unsupported (001) nanosheet comprising 6 cationic layers of m-ZrO2 (P21/c), 2×1 surface cell, unpassivated surfaces, 1 Be_Zr and 1 V_O per 54 Å² supercell, dopants in the first (outermost) cation layer by PBEsol on r2SCAN+rVV10 geometries (remark: the same calculation in r2SCAN+rVV10 missed its lab check; the doped film is only metastable with the dopants in the middle) → segregation energy per Be atom from the film center, negative if favored -1.695 eV per Be
t-Hf0.5Zr0.5O2 (101) slab in vacuum (P42/nmc, 6 cation layers), indexed on a 3.6 × 3.6 × 5.2 Å cell, Hf and Zr in alternate planes, bare, 1 Be for Hf and 1 O vacancy per 45 Å² cell, dopants in the outermost cation layer by one-shot HSE06 on r2SCAN+rVV10 orbitals and geometries (remark: the same calculation in r2SCAN+rVV10 missed its lab check; the doped film is only metastable; the doped film is only metastable with the dopants in the middle; includes a rearrangement of a face with the dopants in the middle) → segregation energy per Be atom from the film center, negative if favored -1.486 eV per Be
a free-standing (110) film of 6 cation layers cut from rutile (P42/mnm) TiO2, 2×1 cell, bare, doped with 1 Be for Ti and 1 O vacancy per 38 Å² cell, dopants in the second cation layer by one-shot HSE06 on r2SCAN+rVV10 orbitals and geometries (remark: the same calculation in r2SCAN+rVV10 missed its lab check) → segregation energy per Be atom from the film center, negative if favored 0.258 eV per Be
7-cation-layer free-standing (100) slab of NaCl-type MgO (Fm-3m), p(3×3), clean surfaces, 1 Be on Mg sites per 79 Å², dopants one cation layer below the surface by r2SCAN+rVV10 (remark: this method missed its lab check) → segregation energy per Be atom from the film center, negative if favored -0.084 eV per Be